[SCAN] Pt7Rh in Amm2, lattice parameters set to Ru7Rh values: electronic density of states near the Fermi level (within about 0.2 eV) = 1.729 states/eV per atom
[DFT-LDA] Ga2Se2Te in R3m: electronic density of states near the Fermi level (within about 0.2 eV) = 0.290 states/eV per atom
[GGA-PBE] TiH2 in Fm-3m, lattice parameters set to ZrH2 values: electronic density of states near the Fermi level (within about 0.2 eV) = 0.755 states/eV per atom, average vF = 1.609 10⁵ m/s, C11 = 51.95 GPa, C12 = 40.57 GPa, C44 = -13.06 GPa
[GGA-PBE] ZnCuSi in P-62m, on the lattice of ScCuSi: electronic density of states near the Fermi level (within about 0.2 eV) = 0.414 states/eV per atom
[r²SCAN] Pb2ZrNbO6 in R3m: electronic density of states near the Fermi level (within about 0.2 eV) = 0.384 states/eV per atom, total energy with respect to the P4/mmm structure = -12.48 meV per atom
[GGA-PBE] RuNiAl2 in P4/mmm, -1.5% uniaxial strain along [100]: electronic density of states near the Fermi level (within about 0.2 eV) = 0.348 states/eV per atom, average vF = 5.316 10⁵ m/s
[r2SCAN+rVV10] ZrMoS4 in P2/m: electronic density of states near the Fermi level (within about 0.2 eV) = 0.407 states/eV per atom, spin polarization ratio near the Fermi energy = 41.95 %, largest local spin magnetic moment μ_spin = 1.356 μ_B
[GGA-PBE] PdPtTe2 in Pmmm, under uniaxial strain of +3% in the [001] direction, other dimensions fixed: electronic density of states near the Fermi level (within about 0.2 eV) = 0.245 states/eV per atom, average vF = 4.433 10⁵ m/s, strain energy = 11.27 meV per atom, tension-positive uniaxial stress = 4.017 GPa
[DFT-LDA] IrPtO4 in P-3m1: electronic density of states near the Fermi level (within about 0.2 eV) = 0.441 states/eV per atom
[WC] Hf4TiC5 in Immm: electronic density of states near the Fermi level (within about 0.2 eV) = 0.145 states/eV per atom
[r²SCAN] TiAl2 in I4/mmm: electronic density of states near the Fermi level (within about 0.2 eV) = 0.476 states/eV per atom, average vF = 4.823 10⁵ m/s
[DFT-LDA] ordered Zn0.5Hg0.5Se in P4/mmm, under 1.5 GPa: electronic density of states near the Fermi level (within about 0.2 eV) = 0.295 states/eV per atom, average vF = 8.216 10⁵ m/s
[WC] Hf5CN4 in R-3m: electronic density of states near the Fermi level (within about 0.2 eV) = 0.293 states/eV per atom
[GGA-PBEsol] Heusler LaAg2In, +0.75% equibiaxial strain in (110): electronic density of states near the Fermi level (within about 0.2 eV) = 0.414 states/eV per atom, average vF = 6.110 10⁵ m/s, strain energy = 0.945 meV per atom, direction-averaged in-plane stress σip (positive for tension) = 0.843 GPa
[DFT-LDA] TiVO4 in I-4m2, initial space group Imm2: electronic density of states near the Fermi level (within about 0.2 eV) = 0.533 states/eV per atom, spin polarization ratio near the Fermi energy = 83.35 %, largest local spin magnetic moment μ_spin = 0.788 μ_B
[GGA-PBE] Ni4Cd3Ge3 in P2/m, under 20 GPa: electronic density of states near the Fermi level (within about 0.2 eV) = 0.306 states/eV per atom
[GGA-PBEsol] ordered InP0.5Sb0.5 in R3m, -0.75% uniaxial strain parallel to [0001]: electronic density of states near the Fermi level (within about 0.2 eV) = 0.046 states/eV per atom, strain energy = 0.563 meV per atom, tension-positive uniaxial stress = -0.645 GPa
[GGA-PBE] ordered Sn0.4Si0.6 in Cm, +1% equibiaxial strain in (001): electronic density of states near the Fermi level (within about 0.2 eV) = 0.051 states/eV per atom, strain energy = 1.815 meV per atom, direction-averaged in-plane stress σip (positive for tension) = 1.125 GPa
[vdW-DF-cx] Li2FeNiO4 in I-4m2, -0.8% equibiaxial strain in (110): electronic density of states near the Fermi level (within about 0.2 eV) = 0.621 states/eV per atom, spin polarization ratio near the Fermi energy = -50.68 %, largest local spin magnetic moment μ_spin = 2.705 μ_B
[GGA-PBE] CeTi in R-3m, lattice parameters set to CeHf values: electronic density of states near the Fermi level (within about 0.2 eV) = 2.889 states/eV per atom, average vF = 2.012 10⁵ m/s
[PBEsol+SOC] PbGe9 in Imm2, under uniaxial strain of -4.5% in the [100] direction, other dimensions fixed: electronic density of states near the Fermi level (within about 0.2 eV) = 0.086 states/eV per atom
[LAK] Nb3MoN4 in Pmm2: electronic density of states near the Fermi level (within about 0.2 eV) = 0.245 states/eV per atom
[GGA-PBE] TiC in Fm-3m, lattice parameters set to VC values: electronic density of states near the Fermi level (within about 0.2 eV) = 0.138 states/eV per atom
[GGA-PBE] kappa-AlCo3C, lattice parameters set to MgCo3C values (remark: doubtful): electronic density of states near the Fermi level (within about 0.2 eV) = 0.577 states/eV per atom